hybrid DFT (HSE06) gives the complex formed by F at an interstitial site and H at an interstitial site in Si (silicon) a binding energy (positive if they attract) (F_i(+1) + H_i(-1) → F_i–H_i(0)) of 1.81 eV.